Simulation summary

When a neutral Mo vacancy (site 1 of 5) in TaWMo14 [P4/mmm] (32-atom cell) is calculated with PBEsol, the DOS within ~0.4 eV of E<sub>F</sub> is 0.612 states/eV per atom.

We ran r2SCAN on the (001) surface of Ti5VRh6 [Immm] (18.1 Å film) and found that its γ<sub>surf</sub> is 2.31 J/m^2.

We ran PBEsol on L12 GeNi<sub>3</sub> and found that its volume per atom is 10.9 Å3/atom.

We ran r2SCAN on the (100) surface of mercury sulfide [Pmn2<sub>1</sub>, orthorhombic] (15.3 Å film) and found that its ionization potential is 5.68 eV. In the lab, HgS (phase not stated) shows an ionisation energy of 5.9 eV (photoelectric threshold).

We ran LDA on Ni<sub>3</sub>O<sub>6</sub>Tl [C2/m, monoclinic] and found that its DOS within ~0.2 eV of E<sub>F</sub> is 0.689 states/eV per atom.

When a Pt substitutional on Ir in IrMgP [P2<sub>1</sub>/c, monoclinic] (12.5% Pt) is calculated with mBEEF, the DOS within ~0.4 eV of E<sub>F</sub> is 0.218 states/eV per atom.

When the (111) surface of NNi<sub>8</sub> [Fm-3m, cubic] (4.1 Å film) is calculated with PBEsol+DMFT, the theoretical band gap is 0.00 eV.

We ran r2SCAN+rVV10 on BNi<sub>6</sub>Y<sub>2</sub> [Fm-3m, cubic] and found that its formation energy per atom is -0.36 eV per atom.

When Mo<sub>5</sub>W<sub>2</sub> [I4/mmm, tetragonal] is calculated with EAM (force field), the lowest zone-center optical phonon frequency (negative if imaginary) is 86.24 1/cm.

We ran LDA on RhAl2 [Fm-3m] and found that its DOS within ~0.4 eV of E<sub>F</sub> is 0.455 states/eV per atom.

When the (001) surface of GaLiO<sub>6</sub>Si<sub>2</sub> clinopyroxene [C2/c, monoclinic] (5.0 Å film) is calculated with HISS, the theoretical smallest direct gap is 4.600 eV.

We ran SG4 on the (11-20) surface of AgCu2 [P-3m1] (5.4 Å film) (remark: doubtful: the k-mesh, or the interpolation on it, may be too coarse) and found that its DOS within ~0.2 eV of E<sub>F</sub> is 0.347 states/eV per atom.

We ran r2SCAN on the (100) surface of TaTiW<sub>4</sub> [Cmmm, orthorhombic] (6.7 Å film) and found that its γ<sub>surf</sub> is 3.20 J/m^2.

When the (11-20) surface of CaMgAu2 [R-3m] (9.3 Å film) is calculated with r2SCAN+SOC, the workfunction is 3.70 eV.

When the (100) surface of CeClTe [P4/nmm, tetragonal] (4.4 Å film) is calculated with r2SCAN (remark: doubtful: it includes the strain energy of another functional's geometry), the γ<sub>surf</sub> is 0.22 J/m^2.

We ran r2SCAN+rVV10 on a neutral native Al interstitial in Al<sub>4</sub>CoPt<sub>2</sub> [R-3m, rhombohedral] (28-atom cell, from the pure elements) and found that its formation enthalpy is 1.38 eV.

We ran r2SCAN-L on a Ti substitutional on Ta in Mo<sub>3</sub>TaW<sub>2</sub> [P4/mmm, tetragonal] (1 in 4) and found that its DOS within ~0.4 eV of E<sub>F</sub> is 0.503 states/eV per atom.

We ran HSE06 on the (001) surface of HfZrN2 [Pmmn] (16.3 Å film) and found that its workfunction is 3.61 eV.

When an Au substitutional on Mn in Al<sub>6</sub>Mn [Cmcm, orthorhombic] (1 in 4) is calculated with PBEsol, the DOS within ~0.4 eV of E<sub>F</sub> is 0.344 states/eV per atom.

When a Ti substitutional on Zr (13-fold site) in FeSb<sub>2</sub>Zr<sub>6</sub> [P-62m, hexagonal] (5.56% Ti) is calculated with r2SCAN, the DOS within ~0.4 eV of E<sub>F</sub> is 0.923 states/eV per atom.

When the (10-10) surface of PtSnY [P-62m, hexagonal] (12.9 Å film) is calculated with r2SCAN+SOC (remark: doubtful: it includes the strain energy of another functional's geometry), the γ<sub>surf</sub> is 1.38 J/m^2.

When SrInAlTe4 [P4/nbm] is calculated with r2SCAN, the directional harmonic mean hole mass ⟨1/m<sub>h</sub>*⟩⁻¹ is 0.609 m_0.

We ran PBEsol on a Mg substitutional on Ti (site 1 of 3) in Pt<sub>4</sub>Si<sub>4</sub>Ti<sub>3</sub>Zr [Pm, monoclinic] (1 in 6) and found that its DOS within ~0.4 eV of E<sub>F</sub> is 0.465 states/eV per atom.

We ran PBEsol on Ti2Pt2S5O3 [Cm] (remark: doubtful: the cell and its end members may not have kept one structure) and found that its energy relative to the composition-weighted average of TiPtO<sub>4</sub> and TiPtS<sub>4</sub> in their I41md forms is -33.86 meV per atom.

We ran r2SCAN+SOC on the (111) surface of BRh<sub>6</sub>Sc<sub>2</sub> [Fm-3m, cubic] (18.3 Å film) and found that its DOS within ~0.2 eV of E<sub>F</sub> is 0.767 states/eV per atom.

We ran PBEsol on a Ge substitutional on Si in PPd<sub>4</sub>Si [Fddd, orthorhombic] (1 in 4) and found that its substitution energy E<sub>sub</sub> is 0.62 eV.

We ran EAM (force field) on CoMo<sub>2</sub>NiTi<sub>4</sub> [I4/mmm, tetragonal] and found that its G<sub>Hill</sub> is 59.04 GPa, its VRH Young's modulus is 155.4 GPa, its maximum zone-centre phonon frequency ω<sub>max</sub> of the modelled cell is 280.6 1/cm, its Poisson's ratio (Voigt–Reuss–Hill average) is 0.317, its polycrystalline longitudinal sound velocity is 5.731 km s⁻¹ and its shear sound speed (polycrystalline) is 2.970 km s⁻¹.

We ran AM05 on GaInO<sub>6</sub>Sc<sub>2</sub> [R-3, rhombohedral] and found that its theoretical band gap is 3.50 eV.

When the (001) surface of BiCa<sub>2</sub>F [P4/nmm, tetragonal] (8.8 Å film) is calculated with r2SCAN+D3(BJ)-ATM+SOC, the ionization potential is 2.69 eV.

When the (11-20) surface of AlHf<sub>2</sub>N [R-3m, rhombohedral] (6.3 Å film) is calculated with HSE06, the workfunction is 3.22 eV.

When a Cd substitutional on In in Au<sub>3</sub>InPd [C2/c, monoclinic] (1 in 6) is calculated with r2SCAN, the cell parameter a is 4.084 angstrom, the unit-cell parameter b is 21.45 angstrom, the unit-cell parameter c is 3.989 angstrom, the average bond length at the dopant site (12 nearest neighbors) is 2.914 angstrom and the volume change per atom is -0.203 %.

When Li2ZnGeO4 [Pmn21] is calculated with MACE-MPA-0 (machine-learned potential), the compression modulus is 87 GPa.